Computed values

At the r2SCAN level, an O atom (bonded to 1 Ga and 2 Zn; 3.39 Å from the defect) at interstitial H (charge -1; as H on metal; nearest metals Zn at 1.7 Å, Zn at 1.8 Å, Zn at 1.9 Å, Zn at 2.6 Å and Zn at 3.3 Å) in amorphous oxide of Ga and Zn in the atomic ratio 1:2 (remark: such values missed their lab check; a learned potential made the glass; usually not the lowest form at this charge) shows a ¹⁷O NMR quadrupolar coupling parameter C_Q of 4.00 MHz and an asymmetry ηQ of the quadrupole coupling tensor of 0.63.
According to r2SCAN, an O atom (bonded to 1 In, 1 Ga and 1 Zn; 3.23 Å from the defect) at interstitial H (charge +1; as a hydroxyl; nearest metals Ga at 2.4 Å, Ga at 2.8 Å, Ga at 2.8 Å, Zn at 2.8 Å and Ga at 2.9 Å) in amorphous In-Ga-Zn oxide (In:Ga:Zn = 1:2:1) (remark: such values missed their lab check; a learned potential made the glass; includes a lasting rearrangement of the glass) has a ¹⁷O NMR quadrupolar coupling parameter C_Q of 5.39 MHz and an asymmetry ηQ of the quadrupole coupling tensor of 0.54.
According to LAK on r²SCAN geometries, an O atom (bonded to 1 In, 1 Ga and 1 Zn; 2.79 Å from the defect) at an O vacancy holding one H (charge -1; as H on metal; the missing O was bonded to 2 In, 1 Ga and 1 Zn; nearest metals In at 1.8 Å, Zn at 1.9 Å, Ga at 2.3 Å, In at 2.6 Å and Zn at 3.0 Å) in amorphous InGaZnO4 (remark: such values missed their lab check; a learned potential made the glass; it may ionize in a larger cell; metals trap two of the electrons, and in HSE06 such forms are almost never as stable as charge +1) has a ¹⁷O NMR quadrupolar coupling parameter C_Q of 4.74 MHz.
According to r2SCAN, an O atom (bonded to 2 Ga and 1 Zn; to 1 Ga and 2 Zn without the defect; 2.78 Å from the defect) at an O vacancy with one H 2.2 Å away (charge -1; as H on metal; the missing O was bonded to 1 Ga and 2 Zn; the metals nearest to the vacant site are In at 1.6 Å, In at 1.8 Å, Ga at 2.5 Å, Zn at 2.6 Å and Zn at 3.2 Å) in amorphous InGaZnO_x (In/Ga/Zn molar ratio 2/1/3) (remark: such values missed their lab check; a learned potential made the glass; the structure isn't a minimum in HSE06; metals trap two of the electrons, and in HSE06 such forms are almost never as stable as charge +1; includes a lasting rearrangement of the glass) has a ¹⁷O NMR quadrupolar coupling parameter C_Q of 5.24 MHz and an asymmetry ηQ of the quadrupole coupling tensor of 0.55.
At the HSE06 on r²SCAN geometries level, an O atom (bonded to 1 In and 2 Zn at 1.90 to 2.07 Å) in amorphous InGaZnO_x (In/Ga/Zn molar ratio 4/1/1) (defect-free, quenched sample 6) (remark: such values missed their lab check; a learned potential made the glass) shows a ¹⁷O NMR quadrupolar coupling parameter C_Q of 5.37 MHz.
At the r2SCAN level, an O atom (bonded to 2 In and 1 Ga; 3.93 Å from the defect) at interstitial H (charge +1; as a hydroxyl; nearest metals In at 2.4 Å, In at 2.4 Å, In at 3.0 Å, Ga at 3.1 Å and Ga at 3.1 Å) in amorphous oxide of In and Ga in the atomic ratio 2:1 (remark: such values missed their lab check; a learned potential made the glass) shows a ¹⁷O NMR quadrupolar coupling parameter C_Q of 3.29 MHz and an asymmetry ηQ of the quadrupole coupling tensor of 0.46.
At the HSE06 on r²SCAN geometries level, an O atom (bonded to 3 Ga at 1.84 to 1.97 Å) in amorphous oxide of In and Ga in the atomic ratio 1:5 (defect-free, quenched sample 8) (remark: such values missed their lab check; a learned potential made the glass) shows a ¹⁷O NMR quadrupolar coupling parameter C_Q of 7.21 MHz.
According to r2SCAN, an O atom (bonded to 1 Ga and 2 Zn at 1.83 to 1.89 Å) in amorphous InGaZnO_x (In/Ga/Zn molar ratio 2/3/1) (defect-free, quenched sample 6) (remark: such values missed their lab check; a learned potential made the glass) has a ¹⁷O NMR quadrupolar coupling parameter C_Q of 4.67 MHz and an asymmetry ηQ of the quadrupole coupling tensor of 0.44.
According to r2SCAN, an O atom (bonded to 1 In, 1 Ga and 2 Zn at 1.83 to 2.36 Å) in amorphous InGaZnO_x (In/Ga/Zn molar ratio 1/3/6) (defect-free, quenched sample 7) (remark: such values missed their lab check; a learned potential made the glass) has a ¹⁷O NMR quadrupolar coupling parameter C_Q of -3.51 MHz and an asymmetry ηQ of the quadrupole coupling tensor of 0.55.
According to HSE06 on r²SCAN geometries, an O atom (bonded to 1 In and 2 Ga; 2.78 Å from the defect) at an O vacancy (charge +2; the missing O was bonded to 1 In and 2 Ga; nearest metals Ga at 2.1 Å, In at 2.1 Å, Ga at 2.6 Å, Ga at 3.0 Å and In at 3.5 Å) in amorphous InGaZnO_x (In/Ga/Zn molar ratio 1/4/1) (remark: such values missed their lab check; a learned potential made the glass) has a ¹⁷O NMR quadrupolar coupling parameter C_Q of 4.70 MHz.
According to HSE06 on r²SCAN geometries, an O atom (of a hydroxyl; neighbours Ga at 1.89 Å (which has 4 O), Zn at 2.10 Å (3 O), Zn at 2.44 Å (5 O); H at 0.995 Å; 1.0 Å from the defect) at an O vacancy holding two H (charge +2; as one H on metal and a hydroxyl; the missing O was bonded to 4 Zn; nearest metals Zn at 1.9 Å, Zn at 2.0 Å, Zn at 2.4 Å, Zn at 2.7 Å and Zn at 3.5 Å) in amorphous Ga-Zn oxide (Ga:Zn = 1:5) (remark: such values missed their lab check; a learned potential made the glass) has a ¹⁷O NMR quadrupolar coupling parameter C_Q of -5.09 MHz and an asymmetry ηQ of the quadrupole coupling tensor of 0.68.
At the r2SCAN level, an O atom (bonded to 3 Ga; 3.35 Å from the defect) at an O vacancy holding one H (charge +1; as H on metal; the missing O was bonded to 2 Ga and 1 Zn; nearest metals Ga at 2.0 Å, Ga at 2.0 Å, Zn at 2.6 Å, Ga at 3.1 Å and Ga at 3.3 Å) in amorphous oxide of Ga and Zn in the atomic ratio 5:1 (remark: such values missed their lab check; a learned potential made the glass) shows a ¹⁷O NMR quadrupolar coupling parameter C_Q of 5.04 MHz and an asymmetry ηQ of the quadrupole coupling tensor of 0.81.
At the LAK on r²SCAN geometries level, an O atom (bonded to 4 In; 3.21 Å from the defect) at an O vacancy holding one H (charge +1; as H on metal; the missing O was bonded to 2 In and 1 Ga; nearest metals Ga at 2.0 Å, In at 2.3 Å, In at 2.7 Å, Zn at 3.7 Å and Ga at 3.8 Å) in amorphous InGaZnO_x (In/Ga/Zn molar ratio 10/1/1) (remark: such values missed their lab check; a learned potential made the glass) shows a ¹⁷O NMR quadrupolar coupling parameter C_Q of 2.49 MHz.
According to r2SCAN, an O atom (bonded to 2 In and 2 Zn at 1.91 to 2.19 Å) in amorphous oxide of In and Zn in the atomic ratio 1:2 (defect-free, quenched sample 3) (remark: such values missed their lab check; a learned potential made the glass) has a ¹⁷O NMR quadrupolar coupling parameter C_Q of 2.51 MHz and an asymmetry ηQ of the quadrupole coupling tensor of 0.24.
At the HSE06 on r²SCAN geometries level, an O atom (bonded to 1 In and 2 Zn; 3.03 Å from the defect) at interstitial H (charge +1; as a hydroxyl; nearest metals Zn at 2.3 Å, Zn at 2.3 Å, Zn at 2.6 Å, Zn at 2.9 Å and In at 3.0 Å) in amorphous oxide of In and Zn in the atomic ratio 1:1 (remark: such values missed their lab check; a learned potential made the glass) shows a ¹⁷O NMR quadrupolar coupling parameter C_Q of 3.62 MHz.
At the HSE06 on r²SCAN geometries level, an O atom (bonded to 1 In and 2 Ga at 1.85 to 2.08 Å) in amorphous oxide of In and Ga in the atomic ratio 1:1 (defect-free, quenched sample 6) (remark: such values missed their lab check; a learned potential made the glass) shows a ¹⁷O NMR quadrupolar coupling parameter C_Q of 5.14 MHz.
According to LAK on r²SCAN geometries, an O atom (bonded to 3 In and 1 Zn; 3.37 Å from the defect) at interstitial H (charge -1; as a hydroxyl; nearest metals Zn at 2.3 Å, Zn at 2.6 Å, In at 2.7 Å, In at 2.9 Å and In at 2.9 Å) in amorphous In-Ga-Zn oxide (In:Ga:Zn = 5:1:6) (remark: such values missed their lab check; a learned potential made the glass; it may ionize in a larger cell; metals trap two of the electrons, and in HSE06 such forms are almost never as stable as charge +1; includes a lasting rearrangement of the glass) has a ¹⁷O NMR quadrupolar coupling parameter C_Q of 3.00 MHz.
According to r2SCAN, an O atom (bonded to 1 In and 2 Ga at 1.84 to 2.12 Å) (the lower in coupling of 2 such) in amorphous oxide of In and Ga in the atomic ratio 1:2 (defect-free, quenched sample 4) (remark: such values missed their lab check; a learned potential made the glass) has a ¹⁷O NMR quadrupolar coupling parameter C_Q of 4.76 MHz and an asymmetry ηQ of the quadrupole coupling tensor of 0.25.
According to HSE06 on r²SCAN geometries, an O atom (bonded to 1 In and 2 Ga; 3.61 Å from the defect) at interstitial H (charge +1; as a hydroxyl; nearest metals Ga at 2.3 Å, Zn at 2.4 Å, Zn at 2.5 Å, Zn at 2.7 Å and Ga at 2.9 Å) in amorphous In-Ga-Zn oxide (In:Ga:Zn = 1:3:2) (remark: such values missed their lab check; a learned potential made the glass; includes a lasting rearrangement of the glass) has a ¹⁷O NMR quadrupolar coupling parameter C_Q of 5.24 MHz.
According to r2SCAN, an O atom (bonded to 3 Ga; 2.78 Å from the defect) at an O vacancy holding two H (charge 0; as two H on metals; the missing O was bonded to 3 Ga; nearest metals Ga at 1.8 Å, Ga at 1.9 Å, Ga at 2.0 Å, Ga at 2.8 Å and Ga at 3.2 Å) in a-Ga2O3 (remark: such values missed their lab check; a learned potential made the glass) has a ¹⁷O NMR quadrupolar coupling parameter C_Q of 5.36 MHz and an asymmetry ηQ of the quadrupole coupling tensor of 0.41.
At the r2SCAN level, an O atom (bonded to 4 In; 3.35 Å from the defect) at an O vacancy (charge 0; the missing O was bonded to 3 In; nearest metals In at 1.8 Å, In at 1.9 Å, In at 2.4 Å, Zn at 3.0 Å and In at 3.8 Å) in amorphous oxide of In and Zn in the atomic ratio 5:1 (remark: such values missed their lab check; a learned potential made the glass; the sign means little, as η is near 1) shows a ¹⁷O NMR quadrupolar coupling parameter C_Q of -2.68 MHz and an asymmetry ηQ of the quadrupole coupling tensor of 0.93.
At the r2SCAN level, an O atom (bonded to 3 In; 2.98 Å from the defect) at interstitial H (charge +1; as a hydroxyl; nearest metals In at 2.6 Å, Zn at 2.6 Å, In at 2.7 Å, In at 2.7 Å and In at 3.0 Å) in amorphous In-Zn oxide (In:Zn = 2:1) (remark: such values missed their lab check; a learned potential made the glass; includes a lasting rearrangement of the glass) shows a ¹⁷O NMR quadrupolar coupling parameter C_Q of 3.85 MHz and an asymmetry ηQ of the quadrupole coupling tensor of 0.57.
At the HSE06 on r²SCAN geometries level, an O atom (bonded to 4 In at 2.16 to 2.35 Å) in amorphous InGaZnO_x (In/Ga/Zn molar ratio 3/1/1) (defect-free, quenched sample 8) (remark: such values missed their lab check; a learned potential made the glass) shows a ¹⁷O NMR quadrupolar coupling parameter C_Q of 3.49 MHz.
At the r2SCAN level, an O atom (bonded to 2 Ga and 1 Zn; 3.23 Å from the defect) at an O vacancy (charge 0; the missing O was bonded to 2 Ga and 1 Zn; nearest metals Zn at 1.5 Å, Ga at 1.6 Å, Ga at 1.8 Å, Ga at 3.1 Å and Ga at 3.3 Å) in amorphous oxide of Ga and Zn in the atomic ratio 2:1 (remark: such values missed their lab check; a learned potential made the glass) shows a ¹⁷O NMR quadrupolar coupling parameter C_Q of 5.03 MHz and an asymmetry ηQ of the quadrupole coupling tensor of 0.72.